Computed values

Q: What does r2SCAN+rVV10 give for the band of the O-H stretch of OH bonded to Ga and In (one mode per cell) at the reacting site before the step O-H* + WF6 → O-WF5* + HF on amorphous InGaZnO4 slab bearing 6.9 OH per square nanometer of surface (A_cell = 1.2 nm²) (remark: not checked against measurements; one small patch, and a learned potential made the glass)?
A: The infrared intensity I⊥ (per cell, field perpendicular to the surface plane) is 14 km/mol.

Q: What does r2SCAN on HSE06 geometries give for an Y–O defect pair (Y_Al–O_i) in α-Al2O3 (space group R-3c) (charge +1, spin 1/2, about C1 symmetry, nucleus: Al with 6 O at 1.79 to 2.09 Å, 2.71 Å from the atom with the most spin) (remark: the isotropic part lacks core polarization)?
A: The ²⁷Al isotropic hyperfine coupling constant is 1.17 MHz and the ²⁷Al anisotropic hyperfine constant b (A∥ = a + 2b) is 1.23 MHz.

Task: estimate the r2SCAN+rVV10 result for a Janus monolayer of SnS-type Sn2SSe with the SnS half above and the SnSe half below (single-domain polarization reversal in a frozen cell, reaction coordinate s = path length in all-atom coordinates) (remark: not checked against measurements).
Answer: energy difference ΔE from the initial state, evaluated at s = 0.09 Å 6.1 meV per 4-atom cell, energy difference ΔE from the initial state, evaluated at s = 0.23 Å 45.0 meV per 4-atom cell, energy difference ΔE from the initial state, evaluated at s = 0.34 Å 83.9 meV per 4-atom cell, energy difference ΔE from the initial state, evaluated at s = 0.46 Å 109.2 meV per 4-atom cell and energy difference ΔE from the initial state, evaluated at s = 0.57 Å 117.9 meV per 4-atom cell

Task: estimate the DFT (r2SCAN) result for a suspended (111)-oriented film, 1.24 nm in thickness, of orthorhombic titanium silicide TiSi2 (space group Fddd) (a < b < c setting, 20 atomic layers, Si-terminated on both faces with the cut 0.28 Å above the next Si layer, ordered H adlayer of 4.4 atoms/nm² on the top face, 300 K, current along [1-10]) (remark: not checked against measurements).
Answer: width-normalised ballistic conductance for a chemical potential shift of -0.2 eV 6.54 G₀/nm, width-normalised ballistic conductance for a chemical potential shift of -0.1 eV 5.95 G₀/nm, width-normalised ballistic conductance for a chemical potential shift of +0.1 eV 5.05 G₀/nm and width-normalised ballistic conductance for a chemical potential shift of +0.2 eV 4.76 G₀/nm

Q: What does RPBE//r2SCAN+rVV10 give for the reaction O-H* + Si2Cl6 → O-Si(SiCl3)Cl2* + HCl (first ligand exchange; SiCl3 = trichlorosilyl) on amorphous SiO2 with 4.1 OH groups per square nanometer (lateral cell area of 1.45 nm²) (remark: r2SCAN+rVV10 missed its lab check on barriers; one patch of a glass that a learned potential made)?
A: The activation barrier, largest rise from a minimum to a saddle is 1.06 eV and the back-reaction barrier (largest minimum-to-saddle climb) is 1.27 eV.

Q: What does r2SCAN+rVV10 on rev-vdW-DF2 geometries give for an ordered monolayer of the sulfonic acid C12H26O3S (R-SO3H → RSO3* + H*, R = dodecyl, H* on a surface anion) on bare SnO2(110) in the rutile structure (packing density 3.11 molecules/nm², 2 per supercell) (remark: not checked against measurements; sensitive to the slab's thickness)?
A: The monolayer formation energy per molecule from the uncoated substrate and the vapor (negative values favorable) is -3.96 eV.

Task: estimate the DFT (r2SCAN) result for an O atom (bonded to 3 In and 1 Ga; 2.54 Å from the defect) at interstitial H (charge -1; as H on metal; nearest metals In at 1.8 Å, In at 2.3 Å, Ga at 2.4 Å, Ga at 2.6 Å and Ga at 2.9 Å) in amorphous In-Ga mixed oxide with a molar In-to-Ga ratio of 3:1 (remark: such values missed their lab check; a learned potential made the glass; it may ionize in a larger cell; usually not the lowest form at this charge).
Answer: ¹⁷O quadrupole coupling constant (C_Q) 3.58 MHz and EFG tensor asymmetry 0.40

Q: What does rev-vdW-DF2 give for the reaction Pt(Cp)* → Pt(cyclo[CCHCHCHCH])* + H* on Pt(111) (remark: the barrier may be too low, as DFT didn't follow the whole path)?
A: The C-H bond length in the transition state (breaking bond) is 1.58 Å, the magnitude of the imaginary frequency at the transition state in the rigid-slab approximation is 803 cm-1, the net atomic Bader charges summed over the adsorbate in the transition state is 0.13 e and the change in forward activation energy on including zero-point energy is -0.18 eV.